Computed values

| crystal | symmetry | case | method | remark | result |
|---|---|---|---|---|---|
| InAg₃La₃ | No. 2 | Pb-on-Ag substitution (next to 1 Ag, 1 In and 7 La), 1 in 12 | DFT (PBEsol) | - | DOS near E_F (about ±0.4 eV) 1.109 states/eV per atom |
| IrRh4Al5 | P4/mmm | (101) surface, 11.7 Å film | DFT (LDA) | doubtful: it includes the strain energy of another functional's geometry | surface formation energy 2.96 J m-2 |
| AlZr₃O | No. 63 | - | WC | - | DOS near E_F (about ±0.4 eV) 0.630 states/eV per atom |
| Si₃CSn₂ | No. 8 | - | DFT (LDA) | - | calculated E_gap 0.00 eV |
| RuNb₂Ta₂ | No. 12 | - | MACE-MPA-0 (machine-learned potential) | - | cell volume per atom 17.2 Å³ per atom |
| Ti2FePtSb2 | I-42d | (110) surface, 8.5 Å film | r²SCAN+rVV10 | - | calculated minimum direct energy gap 0.329 eV |
| MnPdO4 | C2/m | sheet, 2 layers | hybrid DFT (HSE06) | not the ground state | E_vac − E_CBM 6.20 eV |
| CaOBr | - | isolated sheet | AM05 | - | E_vac − E_CBM 4.37 eV |
| (100) RhScSi₃ surface | No. 65 | 5.9 Å film | HSE12s | - | WF 4.65 eV |
| (010) Zr₂MnIn₂S₆ surface | No. 12 | 16.3 Å film | HISS | not the ground state; doubtful: it includes the strain energy of another functional's geometry | surface formation energy 0.82 J m-2 |
| Tl₂YNaCl₆ | No. 148 | neutral Y vacancy defect, 40-atom cell | DFT (PBEsol) | - | net spin magnetic moment per cell 1 μ_B; maximum atom-resolved spin moment 0.251 μ_B |
| AgRbC₂ | No. 123 | Sr-on-Rb substitution, 1 in 8 | DFT (r2SCAN) | - | lattice parameter a 4.409 Å; cell length c 5.280 Å; avg. dopant–NN distance (8 neighbors) 2.900 Å; change in average atomic volume -4.104 % |
| In₃As₂Sb | No. 164 | neutral antisite In on the As sublattice, 24-atom cell, from the pure elements | DFT (PBEsol) | - | energy of formation 0.53 eV |
| BaTeSe | No. 44 | - | DFT (r2SCAN) | - | DOS near E_F (about ±0.4 eV) 0.161 states/eV per atom |
| GaLuB₂O₅N | No. 1 | far pair | MACE-MPA-0 (machine-learned potential) | - | E(pair) − E(isolated defects) 0.211 eV |
| CeH2P2O6 | P-3m1 | - | rVV10 | - | enthalpy of formation -2.18 eV per atom |
| ZnCaAsH | No. 36 | - | DFT (r2SCAN) | - | cell volume per atom 17.9 Å³ per atom |
| Al₂Ga₂BAs₅ | No. 160 | Sn-on-Al substitution (site 2 of 2), 1 in 8 | hybrid DFT (HSE06) | - | calculated widest DOS gap near the Fermi level E_F 0.831 eV; calculated electronic gap between occupied and empty levels 0.000 eV |
| ScCuZrSe4 | Imma | - | Hartree-Fock | - | calculated widest DOS gap near the Fermi level E_F 6.627 eV; calculated electronic gap between occupied and empty levels 6.627 eV |
| (110) In₂IrBa surface | No. 63 | 4.1 Å film | DFT (PBEsol) | - | surface formation energy 0.83 J m-2 |
| ZrTaSi | - | (001) film, about 7 Å thick (on the ordered crystal's own axes), with Ti for the outermost Zr | HSE03+SOC | - | DOS near E_F (about ±0.2 eV) 0.571 states/eV per atom |
| HfTiSe3Te | P21/m | neutral Te-on-Hf antisite, 24-atom cell | rVV10 | - | DOS near E_F (about ±0.4 eV) 0.392 states/eV per atom |
| (001) Au₄Sc surface | No. 87 | 4.0 Å film | r²SCAN+SOC | - | WF 4.48 eV |
| Ga₂Te₄Se | No. 12 | - | r²SCAN+D3(BJ) | doubtful: the cell and its end members may not have kept one structure | E_mix (ref. Ga₂Se₅ and Ga₂Te₅, both C2/m) 61.00 meV per atom |